DFT results

AlNbMoO7 (space group P21, no. 4) by HSE06+D3 -> V/N 11.3 A^3/atom
Cr2V2O7 (space group P-1) by r²SCAN+U -> bulk modulus B_0 217 GPa
LiGdHfO4 (space group P21/m, no. 11) by r²SCAN -> net spin moment 0.00 μB per atom
VCoRuSi (space group F-43m, no. 216), double counting: fixed, bands: pbesol, kelvin: 600 by PBEsol+DMFT at 600 K with a fixed double counting, paramagnetic -> PM-state E_gap (DMFT) 0.0 eV, maximum persistent local magnetic moment along one axis in the paramagnetic state (DMFT) 1.05 μ_B, maximum DMFT instantaneous local moment √⟨m_z²⟩ 1.83 μ_B
Mg3TiO5 (space group C2/c) by r²SCAN -> heat of formation -3.10 eV atom⁻¹
TiCrMnC (space group P4/nmm) by r²SCAN -> V/N 12.0 A^3/atom
NaScMoO5 (space group Pna21, no. 33), spin-restricted by r²SCAN -> density 3.59 g/cm³, cohesive energy of the solid 5.76 eV atom⁻¹
CaCdSnGeTe4 (space group Pmmm, no. 47) by r²SCAN+rVV10 -> net spin moment 0.00 μB per atom